At the DFT (r2SCAN) level, Ba<sub>4</sub>YMg<sub>5</sub> [P4/mmm] shows a Ba 5p electron count per atom (filled states) of 6.0, a barycentre of the filled part of the Ba 5p band referenced to the Fermi energy of -14.19 eV, an Y 4d electron count per atom (filled states) of 2.5 and a barycentre of the filled part of the Y 4d band referenced to the Fermi energy of -0.97 eV.
According to DFT (r2SCAN), V<sub>2</sub>Pd<sub>9</sub>Ag [P4/mmm] has a V 3d electron count per atom (filled states) of 3.6, a barycentre of the filled part of the V 3d band referenced to the Fermi energy of -2.03 eV, a Pd 4d electron count per atom (filled states) of 9.3, a barycentre of the filled part of the Pd 4d band referenced to the Fermi energy of -2.86 eV, an Ag 4d electron count per atom (filled states) of 9.8 and a barycentre of the filled part of the Ag 4d band referenced to the Fermi energy of -4.28 eV.
At the DFT (r2SCAN) level, SrPt<sub>2</sub>InSn [P2<sub>1</sub>/m] shows an average Bader volume of Sr of 19.3 Å3, an average Bader volume of Pt of 27.7 Å3, an average Bader volume of In of 20.3 Å3 and an average Bader volume of Sn of 21.9 Å3.
According to DFT (r2SCAN), MgCoPt<sub>2</sub> [P4/mmm] has a formation energy of -0.5 eV/atom.
At the DFT (r2SCAN) level, RbEu(SeO<sub>4</sub>)<sub>2</sub> [C2/m] shows a bulk modulus B of 18 GPa.
At the r2SCAN shifted to the HSE06 gap level, MnGeOTe [P2<sub>1</sub>/m] shows a 589 nm refractive index for polarization 11° off the c-axis of 3.42, a refractive index n at 12° from [100] (λ = 589 nm) of 3.91 and a n<sub>b</sub>(589 nm) of 4.55.
At the DFT (r2SCAN) level, La<sub>2</sub>RuIrIn<sub>4</sub> [Amm2] shows a density ρ of 9.18 g/cm3.
According to r2SCAN+rVV10, C12H32Cl2CuN4O8 [P-1] has a K/G of 2.97, a longitudinal acoustic velocity of 3.38 km/s, a speed of sound (transverse waves) of 1.63 km/s, a Debye velocity of 1.83 km/s, a Debye temperature θ<sub>D</sub> of 268 K and a κ<sub>L</sub>,min of 0.89 W/m·K.
At the DFT (r2SCAN) level, KBS<sub>4</sub>O<sub>12</sub>Cl<sub>4</sub> [Cc] shows an energy separation ΔE to the next valence band of 0.00 eV.
At the DFT (r2SCAN) level, CaPdGa<sub>4</sub> [Cmcm] shows a Pd NQCC (absolute value) of 35.9 MHz and a frequency of the uppermost Pd NQR line of 9.93 MHz.
According to DFT (r2SCAN), Sc<sub>4</sub>SiPSe<sub>2</sub> [P2/m] has a silicon electric field gradient (V<sub>zz</sub>) of 0.32 ×10²¹ V/m², an electric field gradient asymmetry η at the silicon nucleus of 0.58, a phosphorus electric field gradient (V<sub>zz</sub>) of 0.11 ×10²¹ V/m² and an electric field gradient asymmetry η at the phosphorus nucleus of 0.08.
According to hybrid DFT (HSE06), copper zinc tin selenide [I-42m] has a calculated minimum vertical gap between the valence and conduction bands of 0.61 eV, a calculated E<sub>g</sub> (with SOC) of 0.53 eV and a calculated minimum direct band gap with spin-orbit coupling of 0.53 eV. In the lab, Cu2ZnSnSe4 (I-4) shows a band gap of 1.0 eV (direct). In the lab, Cu2ZnSnSe4 (tetragonal, I-4) shows a band gap of 1.0 eV.
At the r2SCAN+rVV10 level, Cs<sub>3</sub>Er<sub>2</sub>I<sub>9</sub> [P6<sub>3</sub>/mmc] shows a formation energy of -1.7 eV/atom.
At the r2SCAN+rVV10 level, RbTl<sub>2</sub>AuO<sub>2</sub> [Pnnm] shows an average partial charge on rubidium by Bader partitioning of 0.82 e, an average partial charge on thallium by Bader partitioning of 0.57 e, an average partial charge on gold by Bader partitioning of 0.25 e and an average partial charge on oxygen by Bader partitioning of -1.11 e.
At the r2SCAN+U level, PbCuOsO<sub>5</sub> [C2/c] shows a formation energy of -1.1 eV/atom.
At the r2SCAN+rVV10 level, CsMo<sub>3</sub>Te<sub>3</sub> [P6<sub>3</sub>/m] shows an imaginary dielectric function ε<sub>2</sub> (interband only) at 3 eV of 11 and an imaginary dielectric function ε<sub>2</sub> (interband only) at 5 eV of 9.5.